formula	space group	system	method	result
Cd2SSe	P-6m2, #187	+1.2% (0001) biaxial strain	SevenNet-0 (machine-learned potential)	lowest zone-centre optic mode frequency (negative when imaginary) 45.07 cm^-1
MoP	P63/mmc	+3% uniaxial strain along [1-100], other dimensions held	PET-OMAD-S (machine-learned potential)	elastic strain energy 11.09 meV atom⁻¹; stress along the uniaxial loading direction (positive for tension) 8.180 GPa